crystal	symmetry	case	theory	mean NN distance [Å]	shortest In nearest-neighbour distance [Å]	longest center-to-vertex distance in the In coordination polyhedron [Å]
NiAg3In8	C2	+1% uniaxial strain along [001], other dimensions held	GGA-PBEsol	2.790	2.742	3.795